Calculated properties

W₅Nb₄ (#139) by DFT (r2SCAN) → ΔH_f -0.04 eV/atom
W₅Ta₇ (#123) by isotropic Eliashberg theory in r2SCAN → superconducting critical temperature T_c (isotropic Migdal–Eliashberg, r2SCAN) 1.7 K
SmCsSe₄ (#125) by hybrid DFT (HSE06) (remark: 4f levels left out) → theoretical E_gap 1.31 eV
Ir₃Zr₇ (#186) by DFT (r2SCAN) → volume per atom 21.2 Å³/atom
Ta4CoAs (P4/nbm) by r2SCAN+rVV10 → volume per atom 15.8 Å³/atom
Sn₂TlTe₃ (#71) by r2SCAN+rVV10, from the Fermi surface → mean intraband plasma frequency 4.13 eV
Cd2GeS4 (I-4) by r2SCAN+rVV10 with the gap of HSE06, with independent particles → maximum principal index of refraction at λ = 1550 nm 2.40
Ag₃Sc (#59) by r2SCAN, for the best-conducting or the mean polarisation (remark: above a zero of ε1 at 2.92 eV that is too damped to count) → ħω_p of the lowest plasmon (most conductive polarisation or polarisation average) 9.65 eV
InGd₃N (#221) by DFT (r2SCAN) → highest magnetic moment on any atom 7.02 Bohr magnetons, magnetisation μ_0M 2.20 T, magnitude of the spin polarisation P at the Fermi energy 55 %, E(lowest non-FM order) − E(FM) 14 meV per magnetic atom
α′-CoFe by DFT (r2SCAN) → G 117 GPa, elastic modulus 293 GPa
Zr₈C₃N₂ (#12) by DFT (r2SCAN) → ΔH_f -1.14 eV/atom
Y₃SiN (#63) by DFT (r2SCAN) → highest magnetic moment on any atom 0.12 Bohr magnetons, magnetisation μ_0M 0.00 T, magnitude of the spin polarisation P at the Fermi energy 0.00 %
tetragonal Mo5Si3 (I4/mcm) by r2SCAN+rVV10 → magnetic moment 0.00 μB per atom
BiSnPd₂ (#59), (101) surface plane by r2SCAN+rVV10 → E_vac − E_F 4.46 eV
Zn₁₁Sc₃ (#71) by r2SCAN, from the optical spectrum → ħω_p (Drude) 4.15 eV
W₂FeLi₂O₈ (#2) by r2SCAN+U → G 56 GPa, elastic modulus 143 GPa
BaY2Si3O10 (P21/m) by AMSET (on r2SCAN's bands) → μ_e in the photodiode 26.3 cm²/Vs, hole mobility in the photodiode 0.8 cm²/Vs
theta-AlF₃ by DFT (r2SCAN) → phonon MFP at 50% of cumulative κ_L at 300 K from the Boltzmann transport equation with r2SCAN 7.3 nm, Γ_4ph/Γ_total of heat-carrying phonons at 300 K (r2SCAN, BTE) 12.0 %
ZrCuTlS₃ (#63) by DFT (r2SCAN) → ρ 5.80 g/cm3, formation energy with respect to competing phases -29 meV per atom, cohesive energy of the solid 4.59 eV/atom
In₂Ag₂Te₃S (#5), temperature: 600, bands: hse06, carriers: electrons, doping: 19 by perturbation theory (r2SCAN) → high-frequency dielectric constant used as input to AMSET 9.0
Sb4O5Br2 (P21/c), (100) surface by r2SCAN+rVV10 → surface energy σ 0.28 J/m2
Al₃Hf₃N (#227) by DFT (r2SCAN) (remark: without scattering by electrons; metallic, and in good metals electrons carry most of the heat; the lattice part leaves out scattering by electrons, so may be too high) → κ_L along a at 300 K (BTE, r2SCAN) 6.21 W m-1 K-1, κ_ph(300 K) parallel to b from the Peierls–Boltzmann equation at the r²SCAN level 6.21 W m-1 K-1, c-axis lattice thermal conductivity at 300 K from the Boltzmann transport equation with r2SCAN 6.21 W m-1 K-1, average LTC at 300 K excluding isotope scattering, from r2SCAN Boltzmann transport calculations 6.28 W m-1 K-1, maximum directional lattice thermal conductivity at 300 K from the Boltzmann transport equation with r2SCAN 6.21 W m-1 K-1
BeZn₃S₄ (#121) by HSE06+D3 → theoretical E_g^dir 4.12 eV, ρ 3.91 g/cm3, formation energy with respect to competing phases 13 meV per atom
ScLiSi₂O₆ clinopyroxene (#15) by hybrid DFT (HSE06) → theoretical E_gap 7.10 eV
M'-type TaGdO₄ by hybrid DFT (HSE06) → κ-weighted median phonon MFP (HSE06, BTE, 300 K) 25.7 nm, four-phonon scattering fraction for heat-carrying phonons at 300 K (BTE, HSE06) 4.8 %
SnCs₂P₂ (#72) by r2SCAN+rVV10 → magnetic moment 0.00 μB per atom
Rb₄TeO₅ (#79) by DFT (r2SCAN) → magnetic moment 0.00 μB per atom
Na₂CN₂ (#12) by Boltzmann equation in r2SCAN → Wigner coherence term as a fraction of the total lattice thermal conductivity at 300 K (r2SCAN, Boltzmann transport) 5.95 %, κ_L,max/κ_L,min at 300 K (r2SCAN, BTE) 1.51, 300 K lattice thermal conductivity (LTC) in the lowest-κ direction from r2SCAN Boltzmann transport calculations 4.17 W m-1 K-1, mean relative spectral width of the phonon modes at 300 K from Boltzmann transport theory at the r²SCAN level 3.02 %, r2SCAN direction-averaged lattice thermal conductivity κ_L at 300 K 5.36 W m-1 K-1
In₄HgAs₄Se (#160), (11-20) surface plane by r2SCAN+rVV10 → ionization energy 5.24 eV
Bi24Nb2O41 (P222) by r2SCAN, of the electrons alone, at long wavelengths → linear birefringence 0.049, refractive index 2.358
ordered Mg₀.₅Hg₀.₅Te (#160) by perturbation theory (r2SCAN) → high-frequency dielectric constant used as input to AMSET 8.5
AlGeTe₃ (#148) by r2SCAN+D4 → incompressibility 27 GPa